Relaxed structures from a DFT study of Mg on Ti's site in SrTiO3 (I4/mcm)

They can include metastable forms and reference structures, such as a clean host or a free molecule. Learned potentials proposed many of the starting structures, and made any amorphous part.

A periodic cell (MgO78Sr26Ti25), relaxed in HSE06:
130
Lattice="11.0356 -5.5178 0 8.2767 8.2767 3.913 -2.7588 2.759 11.7386" pbc="T T T"
Sr 11.066 -2.733 1.846
O 8.335 -2.818 1.909
Sr 2.836 -0.025 1.869
Sr 8.268 -0.04 1.933
Sr 5.525 2.741 1.917
O 5.481 0.027 1.962
O 11.024 0.015 1.965
O 2.728 2.804 1.987
Mg 8.185 -2.68 3.916
O 9.871 -1.543 3.921
O 12.558 -1.184 3.941
O 6.966 -1.149 3.939
Ti 11.012 -0.118 3.875
Ti 5.531 -0.042 3.914
O 3.93 1.302 3.917
O 9.504 1.276 3.929
O 15.068 1.32 3.905
O 12.301 1.532 3.907
O 1.12 1.632 3.92
O 6.745 1.57 3.899
Ti 8.262 2.696 3.873
Ti 13.739 2.699 3.857
Ti 2.814 2.785 3.879
O 15.247 4.097 3.881
O 6.984 4.282 3.946
Ti 5.558 5.497 3.876
Ti 11.034 5.455 3.854
O 9.589 6.841 3.904
O 6.817 6.997 3.937
O 4.241 -1.459 3.954
O 4.236 4.042 3.966
O 9.748 4.072 3.971
O 12.506 4.26 3.97
Sr 16.455 2.719 5.707
Sr 13.776 0.01 5.844
Sr 11.042 2.721 5.844
Sr 8.304 5.483 5.809
O 8.357 -2.868 5.922
Sr 11.064 -2.714 5.943
Sr 2.836 -0.036 5.911
Sr 8.275 -0.005 5.888
O 11.014 0.029 5.892
O 5.495 0.089 5.875
Sr 5.524 2.723 5.866
O 13.79 2.742 5.883
O 2.711 2.758 5.906
O 8.252 2.788 5.891
Sr 13.807 5.493 5.85
O 5.488 5.588 5.9
O 11.046 5.582 5.901
O 8.364 8.305 5.903
Ti 8.32 -2.776 7.75
O 6.869 -1.381 7.777
O 9.598 -1.323 7.847
Ti 11.084 0.012 7.796
O 6.907 1.442 7.843
O 9.661 1.467 7.849
Ti 2.733 2.68 7.811
Ti 8.29 2.752 7.791
Ti 13.863 2.795 7.787
O 12.307 4.06 7.823
O 4.105 4.191 7.812
O 9.598 4.246 7.826
O 15.003 4.204 7.841
O 6.897 4.29 7.837
Ti 5.407 5.444 7.789
Ti 11.083 5.451 7.777
Ti 8.523 8.316 7.764
O 6.561 8.498 7.84
Ti 5.522 -0.032 7.853
O 12.413 1.328 7.857
O 1.427 1.364 7.923
O 4.156 1.449 7.851
O 15.178 1.422 7.882
O 1.32 4.116 7.852
O 9.772 7.016 7.882
O 6.89 7.075 7.893
O 5.542 0.017 9.75
Sr 8.278 -0.02 9.748
O 8.274 -2.733 9.82
Sr 2.769 -0.05 9.786
O 11.018 0.024 9.81
Sr -0.002 2.74 9.761
Sr 5.514 2.705 9.783
Sr 11.04 2.739 9.757
O 2.796 2.835 9.81
O 8.265 2.831 9.794
O 13.756 2.78 9.833
Sr 2.732 5.51 9.77
O 5.483 5.529 9.811
Sr 8.288 5.481 9.793
O 11.052 5.513 9.808
Sr 13.8 5.503 9.79
O 8.349 8.375 9.818
Sr 5.398 8.239 9.93
O 6.983 -1.299 11.72
Ti 11.054 -0.027 11.695
O 9.581 1.356 11.732
O 1.323 1.484 11.713
O 6.841 1.477 11.721
Ti -2.737 2.739 11.672
Ti 2.76 2.706 11.714
Ti 8.261 2.721 11.694
Ti 13.771 2.748 11.722
Ti 5.503 5.461 11.702
Ti 11.021 5.481 11.699
O 9.618 6.874 11.733
O 6.858 6.974 11.717
O 12.385 6.968 11.736
Ti 8.264 8.235 11.675
O 9.729 -1.419 11.752
Ti 5.526 -0.067 11.8
O 4.082 1.346 11.752
O 12.339 1.462 11.771
O 4.208 4.109 11.798
O 9.704 4.121 11.751
O 15.198 4.112 11.798
O 1.434 4.243 11.755
O 6.946 4.23 11.76
O 12.456 4.214 11.793
O 4.071 6.871 11.771
O 6.955 9.705 11.828
Sr 11.023 2.757 13.664
O 13.771 2.755 13.741
Sr 8.259 5.48 13.662
Sr 13.803 5.51 13.665
O 5.537 5.574 13.725
O 11.006 5.56 13.705
O 8.286 8.231 13.732
Sr 5.525 8.263 13.666

A periodic cell (MgO78Sr26Ti25, charge -1, net moment 1 μB), relaxed in HSE06:
130
Lattice="11.0356 -5.5178 0 8.2767 8.2767 3.913 -2.7588 2.759 11.7386" pbc="T T T"
Sr 11.036 -2.772 1.893
O 8.363 -2.745 1.866
Sr 8.27 -0.058 1.926
Sr 2.795 -0.031 1.899
Sr 5.516 2.732 1.913
O 5.414 0.041 1.956
O 10.944 0.026 1.96
O 2.817 2.79 1.987
Mg 8.235 -2.758 3.9
O 6.931 -1.211 3.854
O 12.53 -1.225 3.869
Ti 5.539 -0.06 3.895
Ti 11.018 -0.1 3.863
O 1.234 1.526 3.876
O 6.784 1.53 3.855
O 12.325 1.513 3.854
Ti 8.269 2.697 3.862
Ti 13.775 2.694 3.862
Ti 2.796 2.751 3.87
O 15.244 4.09 3.947
O 6.977 4.267 3.871
O 12.499 4.256 3.876
Ti 5.541 5.489 3.865
Ti 11.037 5.456 3.853
O 6.816 7.001 3.887
O 9.831 -1.483 3.971
O 4.194 -1.425 3.987
O 3.999 1.34 3.983
O 9.537 1.304 3.986
O 15.086 1.328 3.99
O 4.223 4.074 4.012
O 9.742 4.081 4.001
O 9.587 6.843 3.981
Sr 13.786 -0.015 5.836
Sr 5.52 2.706 5.846
Sr 11.04 2.713 5.834
Sr 16.558 2.743 5.838
Sr 8.287 5.475 5.817
Sr 13.818 5.489 5.842
O 8.186 -2.76 5.947
Sr 11.04 -2.776 5.876
Sr 8.272 -0.056 5.852
Sr 2.801 -0.041 5.858
O 5.587 0.049 5.872
O 11.101 0.022 5.887
O 2.642 2.787 5.899
O 8.177 2.799 5.884
O 13.685 2.76 5.877
O 11.13 5.549 5.892
O 5.598 5.568 5.9
O 8.242 8.296 5.881
Ti 8.301 -2.782 7.753
O 9.594 -1.314 7.804
Ti 5.513 -0.047 7.841
Ti 11.075 -0.011 7.778
O 15.18 1.426 7.789
O 4.161 1.462 7.77
O 9.665 1.454 7.775
Ti 2.741 2.691 7.792
Ti 8.284 2.725 7.774
Ti 13.841 2.779 7.767
O 4.104 4.211 7.77
O 9.601 4.222 7.766
O 15.01 4.168 7.778
Ti 5.462 5.467 7.774
Ti 11.055 5.455 7.77
O 9.705 6.964 7.787
Ti 8.383 8.272 7.751
O 6.846 -1.385 7.897
O 12.41 1.328 7.908
O 1.431 1.36 7.939
O 6.916 1.415 7.886
O 17.83 3.895 7.904
O 1.312 4.112 7.899
O 12.313 4.079 7.907
O 6.877 4.22 7.907
O 6.887 7.022 7.918
O 5.43 0.038 9.746
Sr 8.272 -0.026 9.741
Sr -0.005 2.734 9.744
Sr 11.041 2.727 9.748
Sr 2.745 5.505 9.746
O 8.362 -2.755 9.822
Sr 2.772 -0.048 9.767
O 10.937 0.029 9.811
Sr 5.507 2.714 9.756
O 2.845 2.822 9.797
O 8.362 2.806 9.79
O 13.848 2.757 9.823
Sr 8.284 5.49 9.756
O 10.946 5.539 9.804
Sr 13.808 5.496 9.758
O 5.416 5.557 9.807
Sr 5.483 8.263 9.799
O 8.427 8.298 9.828
O 6.978 -1.289 11.66
Ti 11.046 -0.035 11.685
O 1.309 1.49 11.679
O 6.838 1.486 11.65
O 12.342 1.467 11.72
Ti 2.754 2.706 11.703
Ti 8.264 2.71 11.683
Ti 13.798 2.734 11.695
O 1.434 4.247 11.691
O 6.952 4.237 11.687
O 12.465 4.222 11.698
Ti 5.509 5.465 11.687
Ti 11.028 5.469 11.691
O 6.849 6.981 11.685
O 12.365 6.977 11.678
Ti 8.277 8.222 11.677
O 6.955 9.718 11.709
O 9.727 -1.42 11.812
Ti 5.523 -0.066 11.78
O 4.059 1.354 11.777
O 9.579 1.351 11.804
O 4.207 4.114 11.823
O 9.712 4.114 11.803
O 15.207 4.102 11.84
O 4.076 6.874 11.826
O 9.609 6.865 11.834
Sr 5.526 8.255 13.65
Sr 11.029 2.742 13.653
O 13.692 2.778 13.736
Sr 8.272 5.474 13.656
O 11.117 5.532 13.707
Sr 13.799 5.5 13.672
O 5.608 5.554 13.719
O 8.193 8.28 13.727
Ti 5.537 10.996 15.589

A periodic cell (MgO78Sr26Ti25, charge -2), relaxed in HSE06:
130
Lattice="11.0356 -5.5178 0 8.2767 8.2767 3.913 -2.7588 2.759 11.7386" pbc="T T T"
Sr 11.042 -2.811 1.948
Sr 2.749 -0.033 1.937
O 8.371 -2.72 1.981
O 5.414 0.024 2.001
Sr 8.279 -0.05 1.955
O 10.949 0.02 1.991
Sr 5.525 2.738 1.952
O 2.859 2.794 1.996
Ti 8.273 -2.819 3.941
O 6.964 -1.276 3.874
O 12.478 -1.29 3.883
Ti 5.517 -0.052 3.892
Ti 11.027 -0.046 3.883
O 1.298 1.466 3.893
O 6.828 1.468 3.878
O 12.342 1.474 3.865
Ti 2.798 2.746 3.882
Ti 8.266 2.723 3.881
Ti 13.762 2.746 3.879
O 6.972 4.2 3.894
O 12.533 4.206 3.893
Ti 10.974 5.517 3.886
Ti 5.548 5.558 3.877
O 6.759 6.92 3.87
Mg 8.285 8.269 3.921
O 9.573 -4.199 4.014
O 4.225 -1.439 4.026
O 9.741 -1.432 3.998
O 4.049 1.314 4.007
O 9.574 1.307 4.012
O 15.083 1.289 4.006
O 4.187 4.045 4.031
O 9.758 4.043 4.024
O 15.264 4.075 4.014
O 9.645 6.756 4.012
Sr 11.039 -2.796 5.849
Sr 2.763 -0.03 5.846
Sr 13.807 -0.032 5.843
Sr 5.525 2.738 5.842
Sr 11.039 2.723 5.845
Sr 8.272 5.51 5.838
Sr 13.805 5.481 5.85
O 8.184 -2.733 5.854
O 5.606 0.045 5.905
Sr 8.264 -0.048 5.854
O 11.146 0.035 5.901
Sr 16.571 2.731 5.853
O 2.655 2.768 5.922
O 8.189 2.77 5.918
O 13.719 2.754 5.91
O 5.601 5.519 5.925
O 11.164 5.519 5.922
O 8.183 8.27 5.969
O 9.588 -1.257 7.747
Ti 5.512 -0.056 7.816
Ti 11.034 -0.06 7.795
O 4.222 1.502 7.792
O 9.744 1.494 7.797
O 15.262 1.484 7.807
Ti 2.77 2.711 7.797
Ti 8.281 2.701 7.795
Ti 13.799 2.7 7.797
O 4.055 4.247 7.807
O 9.588 4.243 7.79
O 15.1 4.239 7.769
Ti 5.536 5.478 7.798
Ti 11.041 5.462 7.792
O 9.748 6.98 7.811
Ti 8.302 8.245 7.771
Ti 8.288 -2.822 7.885
O 6.808 -1.425 7.888
O 6.994 1.328 7.938
O 12.51 1.326 7.921
O 1.292 4.084 7.924
O 6.818 4.079 7.93
O 12.346 4.075 7.93
O 1.472 1.325 7.951
O 6.972 6.824 7.956
O 8.385 -2.731 9.707
Sr 8.282 -0.062 9.783
Sr 2.757 -0.036 9.784
O 5.415 0.033 9.802
O 10.953 0.028 9.803
Sr -0.014 2.715 9.784
Sr 5.516 2.715 9.768
Sr 11.04 2.714 9.764
O 2.855 2.797 9.829
O 8.384 2.8 9.825
O 13.897 2.783 9.813
Sr 2.762 5.479 9.765
O 5.426 5.526 9.837
Sr 8.289 5.488 9.759
O 10.959 5.52 9.829
Sr 13.812 5.475 9.779
Sr 5.529 8.244 9.782
O 8.386 8.286 9.846
O 6.946 -1.22 11.692
Ti 5.549 -0.071 11.744
Ti 11.03 -0.078 11.711
O 1.325 1.479 11.706
O 6.82 1.517 11.693
O 12.348 1.513 11.687
Ti 2.767 2.702 11.715
Ti 8.279 2.704 11.71
Ti 13.789 2.699 11.709
O 1.489 4.269 11.71
O 6.997 4.266 11.716
O 12.519 4.261 11.717
Ti 5.526 5.464 11.711
Ti 11.041 5.461 11.711
O 6.824 7.009 11.72
O 12.339 7.017 11.699
Ti 8.285 8.225 11.704
O 6.998 9.76 11.679
O 9.805 -1.4 11.833
O 4.052 1.349 11.836
O 9.578 1.339 11.832
O 9.759 4.088 11.849
O 15.267 4.078 11.811
O 4.067 6.845 11.834
O 9.59 6.835 11.836
O 4.242 4.087 11.86
Sr 11.044 2.731 13.693
O 13.696 2.743 13.721
O 5.617 5.546 13.743
Sr 8.273 5.499 13.687
O 11.154 5.539 13.732
Sr 13.818 5.495 13.706
Sr 5.512 8.269 13.706
O 8.209 8.268 13.734
